TiO2:La,Cl (rutile, 1 La_Ti + 1 Cl_O in 16 f.u.), space group Cm, lowest-energy configuration sampled, fully relaxed at zero pressure, a ≤ b in the parent rutile frame
functional: r²SCAN+rVV10
remark: this method missed its lab check; the rutile cell can't hold a distortion that may lower it; functionals disagree on whether it's polar; the cell is polar, so this may be a frozen ferroelectric's response; its symmetry isn't settled; undoped rutile TiO2 comes out much too soft
frequency of the soft mode polarized along a: 4 cm^-1
soft TO mode frequency for E ∥ b: 4 cm^-1
frequency of the soft mode polarized along c: 76 cm^-1
Δε_soft/ε_ion along a: 0.89
fractional soft-mode contribution to ε_ion along b: 0.89
ratio of the soft-mode dielectric strength to the ionic permittivity along c: 0.34

perovskite BaTiO3:Zn,La (1 Zn_Ti + 2 La_Ba per 8 f.u.), most stable configuration found, fully relaxed, monoclinic Cm, pseudocubic a ≤ b ≤ c
functional: DFT (PBEsol)
remark: the same calculation in r2SCAN+rVV10 missed its lab check; the cell is polar, so this may be a frozen ferroelectric's response
frequency of the soft mode polarized along a: 59 cm^-1
soft TO mode frequency for E ∥ b: 142 cm^-1
frequency of the soft mode polarized along c: 142 cm^-1
Δε_soft/ε_ion along a: 0.60
fractional soft-mode contribution to ε_ion along b: 0.15
ratio of the soft-mode dielectric strength to the ionic permittivity along c: 0.15

a (100) superlattice of anatase TiO2 and HfO2, 3 and 1 cation planes in turn, stress-free, space group P21/m, the ideal anatase cell's axes
functional: r²SCAN+rVV10
remark: this method missed its lab check
frequency of the soft mode polarized along a: 108 cm^-1
soft TO mode frequency for E ∥ b: 42 cm^-1
frequency of the soft mode polarized along c: 298 cm^-1
Δε_soft/ε_ion along a: 0.59
fractional soft-mode contribution to ε_ion along b: 0.17
ratio of the soft-mode dielectric strength to the ionic permittivity along c: 0.53

perovskite SrHfO3 supercell of 8 formula units with 1 Sr replaced by Bi and another 1 by Na, most stable configuration found, fully relaxed, P1 symmetry, pseudocubic a ≤ b ≤ c
functional: r²SCAN+rVV10
remark: this method missed its lab check; functionals give different space groups; the cell is polar, so this may be a frozen ferroelectric's response; its force constants are noisier than usual
frequency of the soft mode polarized along a: 62 cm^-1
soft TO mode frequency for E ∥ b: 37 cm^-1
frequency of the soft mode polarized along c: 37 cm^-1
Δε_soft/ε_ion along a: 0.10
fractional soft-mode contribution to ε_ion along b: 0.41
ratio of the soft-mode dielectric strength to the ionic permittivity along c: 0.12

perovskite SrZrO3 supercell of 8 formula units with 1 Zr replaced by Y and 1 H added interstitially, most stable configuration found, fully relaxed, P1 symmetry, pseudocubic a ≤ b ≤ c
functional: DFT-LDA
remark: the same calculation in r2SCAN+rVV10 missed its lab check; the cell is polar, so this may be a frozen ferroelectric's response
frequency of the soft mode polarized along a: 219 cm^-1
soft TO mode frequency for E ∥ b: 217 cm^-1
frequency of the soft mode polarized along c: 68 cm^-1
Δε_soft/ε_ion along a: 0.24
fractional soft-mode contribution to ε_ion along b: 0.16
ratio of the soft-mode dielectric strength to the ionic permittivity along c: 0.10

a (111) superlattice of perovskite CaTiO3 and CaHfO3, 2 and 2 cation planes in turn, stress-free, space group Pc, pseudocubic axes a ≤ b ≤ c
functional: DFT-LDA
remark: the same calculation in r2SCAN+rVV10 missed its lab check
frequency of the soft mode polarized along a: 95 cm^-1
soft TO mode frequency for E ∥ b: 126 cm^-1
frequency of the soft mode polarized along c: 126 cm^-1
Δε_soft/ε_ion along a: 0.14
fractional soft-mode contribution to ε_ion along b: 0.12
ratio of the soft-mode dielectric strength to the ionic permittivity along c: 0.12